1. InAlPAs (Pmm2): PBEsol volume 24.0 Å³/atom
2. Zn2GeSiSb2As2 (C2): MACE-MPA-0 (machine-learned potential) volume 25.8 Å³/atom
3. Ga7P3As3Sb (No. 160): OFR2 (remark: doubtful: it includes the strain energy of another functional's geometry) formation energy -0.36 eV/atom
4. cubic CsCdCl3 (Pm-3m): r2SCAN (remark: without LO-TO splitting) highest zone-center phonon 235 cm-1
5. CsBrI2 (No. 166): HISS calculated band gap 2.76 eV
6. SrBiBO4 (No. 12): TM electron effective mass 0.90 m_e
7. MgInBr2Cl (No. 123): rev-vdW-DF2 calculated band gap 2.78 eV
8. ordered CsLiCdSe1.5S0.5 (No. 5): PBEsol volume 26.8 Å³/atom
9. Re4S5Se3 (P3m1): HSE06+D3(BJ) bulk modulus 45 GPa
10. Ga5Al3N7Sb (No. 156): AM05 density of states within about 0.4 eV of the Fermi level 0.076 states/eV per atom
11. Sn2CGe (P3m1): PBEsol formation energy 0.65 eV/atom
12. InNiF6 (R-3): PET-OMat-S (machine-learned potential) volume 13.6 Å³/atom
13. wurtzite CdS (P63mc), -2.25% uniaxial strain along [1-100], other dimensions held: HISS+SOC calculated band gap 2.69 eV [experiment: unstrained CdS (hexagonal, P63mc): band gap 2.53 eV]
14. intermetallic Sc2Fe3Ir (No. 166): r2SCAN (remark: doubtful) formation energy -0.49 eV/atom
15. Ba2RuInO6 (Fm-3m), +1.5% biaxial strain in the (111) plane: r2SCAN (remark: not the ground state) magnetic moment 0.30 μB/atom
16. ordered Ga0.5Al0.25In0.25As0.75Sb0.25 (No. 8): PBEsol calculated smallest direct gap 0.192 eV
17. ordered NbSe0.75S0.25 (No. 187), at 5 GPa: HSE12s+SOC calculated band gap 0.00 eV
18. ordered Mg0.4Zn0.6Se0.6Te0.4 (No. 160): PBEsol bulk modulus 50 GPa
19. Pb2CdO2I2 (No. 12): HSE06 calculated band gap 3.03 eV
20. intermetallic Zr4TiAg (No. 123): PET-OMat-S (machine-learned potential) formation energy -0.01 eV/atom
21. ZrSi2 (zirconium silicide) (No. 139): HSE12s calculated band gap 0.00 eV [experiment: ZrSi2 (Cmcm): band gap 0 eV (metallic, no gap)]
22. NbMnPt2 (I4/mmm): r2SCAN (remark: not the ground state) lowest optical phonon at the zone centre (negative if imaginary) 115.3 cm⁻¹
23. Cu2CdSnS2TeSe (No. 1): LDA (remark: doubtful: it includes the strain energy of another functional's geometry) formation energy -0.35 eV/atom
24. Tl2SeI4 (No. 139): optB88-vdW electron effective mass 0.43 m_e
25. Sr3Zn2O5 (strontium zinc oxide) (No. 71): PBEsol shear modulus (Hill average) 52.36 GPa, Young's modulus (Hill average) 134.6 GPa, highest zone-centre vibration of the computed cell 517.2 cm⁻¹, Poisson's ratio (Hill average) 0.285, longitudinal speed of sound in a polycrystal 5.613 km/s, transverse speed of sound in a polycrystal 3.078 km/s
26. Cs2AgGaF6 (cesium silver gallium fluoride) (No. 225): r2SCAN+D3(BJ)-ATM volume 16.8 Å³/atom
27. infinite-layer SrCuO2 (P4/mmm), +0.8% biaxial strain in the (001) plane: PBEsol volume 13.2 Å³/atom
28. intermetallic Fe7Al2 (No. 164): r2SCAN calculated band gap 0.00 eV
29. ordered Cd0.4Zn0.6Te (No. 119): PBEsol bulk modulus 46 GPa
30. CsH2As (No. 5): r2SCAN volume 24.0 Å³/atom
31. HfScRh2Cu2Si4 (No. 21): r2SCAN volume 14.7 Å³/atom
32. intermetallic Zr4Ta4HgAu3 (No. 107): r2SCAN density 13.38 g/cm³, mean distance to the nearest neighbour 2.872 Å, lattice constant a 4.921 Å, lattice constant c 19.26 Å, mean distance from the Hg site to its 14 nearest neighbours 3.130 Å